Simulation summary

With RPBE//r²SCAN+rVV10, we obtain for the reaction O-H* + Si2Cl6 + NMe3 → O-Si(SiCl3)Cl2* + NMe3·HCl (first ligand exchange; SiCl3 = trichlorosilyl) on α-cristobalite SiO2(101) with 4.9 single silanols per nm² (1.63 nm² cell) (remark: r2SCAN+rVV10 missed its lab check on barriers; a higher saddle may lie on the way; other bonds change too; the relay never takes the proton) an E$_{act}$, referenced to an intermediate of 1.63 eV, a transition state energy E$_{TS}$ referenced to the non-interacting reactants of 1.20 eV, a backward activation energy from the adsorbed product complex of 1.81 eV and an overall ΔE‡ including the desorption step (greatest rise from any state to any that follows it) of 1.63 eV.